Calculated properties

* Ta2CAl(11-20) (R-3m, No. 166), 6.2 Å thick: PBEsol work function 3.83 eV
* MoCr2Si6 (C222), (001) surface, 12.9 Å film: vdW-DF-cx (remark: doubtful: it includes the strain energy of another functional's geometry) surface energy 2.33 J/m2
* Cd2CaAs2(11-20) (P-3m1, No. 164), 8.9 Å thick: PBE mean distance to the nearest neighbour 2.770 Å, distance between the film's outermost nuclei 7.009 Å, shortest distance between two atoms 2.710 Å
* AlCl3 (C2/m), sheet, 1 layer: rSCAN electron effective mass 1.31 m_e
* Cd6SSe5 (Cm, No. 8), neutral vacant Se site (site 5 of 5), pure-element reservoirs, 24-atom supercell: LDA formation energy 2.64 eV
* SnCSi6 (R3m, No. 160), Al incorporated on the C sublattice, 1-in-4 replacement: LAK (remark: doubtful) density of states within about 0.4 eV of the Fermi level 0.136 states/eV per atom
* 6H-ZnS, In incorporated on the Zn sublattice (site 3 of 3), 1-in-18 replacement: rVV10 calculated widest gap near the Fermi level 1.457 eV, calculated gap between filled and empty levels 0.000 eV [experiment: undoped ZnS (6H, P63mc): band gap 3.84 eV]
* NiCoSi4 (R-3m, No. 166): PBEsol lattice constant a 3.768 Å, lattice constant c 18.51 Å, density 5.032 g/cm³, mean distance to the nearest neighbour 2.291 Å, shortest distance between two atoms 2.276 Å